First-principles data

formula, space group, functional, result
sodium molybdenum iron arsenide (Na₄MoFe₂As₄), I-42m, r2SCAN+rVV10, largest atomic magnetic moment 2.81 μB; saturation magnetization 0.00 T; E(lowest non-FM order) − E(FM) -80.2 meV per magnetic atom
Cs2CuAcCl6, Fm-3m, r2SCAN+rVV10, theoretical density 4.16 g/cc; cohesive energy E_c 3.93 eV per atom
beta-zirconium nitride chloride, -, r²SCAN, theoretical density 4.32 g/cc; decomposition energy (negative if stable) -193 meV atom⁻¹; cohesive energy E_c 6.05 eV per atom
calcium lutetium aluminum oxide (CaLuAlO₄), C2/m, r²SCAN, theoretical density 6.62 g/cc; cohesive energy E_c 6.52 eV per atom
gadolinium tin boride (Gd₃SnB), Pm-3m, r²SCAN, average volume per atom 25.9 A^3/atom
GdCrTeO6, P-31c, r2SCAN+U, largest atomic magnetic moment 6.88 μB; saturation magnetization 0.00 T; E(lowest non-FM order) − E(FM) -3 meV per magnetic atom
silver aluminum chloride (AgAl₂Cl₈), C2/m, r2SCAN+rVV10, theoretical density 2.53 g/cc; decomposition energy (negative if stable) 32 meV atom⁻¹; cohesive energy E_c 3.40 eV per atom
K2TlBiCl6, Pc, HSE, theoretical minimum direct band gap 4.96 eV
Mo₃Te₆Br, P-62m, r2SCAN+rVV10, theoretical density 6.41 g/cc; decomposition energy (negative if stable) 126 meV atom⁻¹; cohesive energy E_c 3.67 eV per atom; density of states at the Fermi level 0.58 per eV per atom
iron digermanide, I4/mcm, PBEsol+DMFT at 600 K with a fixed double counting, "minimum of the magnetic-ion character at the VBM and at the CBM (DMFT, 0 if gapless or if the gap is set by a wide band) 0.0 %"
Li₂GeAs, R-3m, "PBEsol, harmonic", "lowest Γ-point optical phonon frequency (PBEsol, negative if imaginary) 15 cm-1; highest Γ-point phonon frequency without LO-TO splitting (PBEsol) 393 cm-1; PBEsol frequency of the softest cell-doubling mode (negative values denote imaginary modes) -31 cm-1; largest imaginary phonon frequency from PBEsol (shown as negative, 0 if none) -31 cm-1; PBEsol highest phonon frequency ω_max 425 cm-1"
Rb2ThUO6, P4/mmm, r²SCAN, average volume per atom 17.5 A^3/atom